- Ta2FeCoSb2 (P-4m2), partner: sapphire(0001), face: (1 0 1): r2SCAN r2SCAN-calculated adhesion work of the interface with (0001) sapphire 1.90 J/m², Wad/W_coh on α-Al2O3(0001) (r2SCAN) 0.65
- CuSn2As3 (Cc): r2SCAN r2SCAN-calculated adhesion work of the interface with (0001) sapphire 0.43 J/m²